DFT results

| crystal | case | theory | remark | result |
|---|---|---|---|---|
| chlorine-terminated Si(001)-2×1 surface | reaction SiH4(g) + Cl* → H* + SiH3Cl(g) (exchange with a surface group; the two bonds swap partners) at a surface Si atom, 2.36 nm² cell | ωB97M-V//r2SCAN+rVV10 with a CCSD(T) cluster correction | not checked against measurements | activation barrier (from the adsorbed state) 1.72 eV; transition-state energy (relative to the separated reactants) 1.57 eV; reverse barrier (from the adsorbed products) 1.65 eV |
| OH-terminated α-cristobalite SiO2(101), 4.9 single SiOH/nm² | reaction O-MoCl4* + iPrOH → O-MoCl3(OiPr)* + HCl (co-reactant's ligand exchange; following O-H* + MoCl5 → O-MoCl4* + HCl; the grafted Mo is bonded to one O of the surface), 1.63 nm² cell | rev-vdW-DF2//r2SCAN+rVV10 | r2SCAN+rVV10 missed its lab check on barriers | activation barrier (from the adsorbed state) 0.77 eV; transition-state energy (relative to the separated reactants) -0.34 eV; reverse barrier (from the adsorbed products) 0.01 eV; overall barrier (largest rise from any state to a later one, desorption included) 1.16 eV |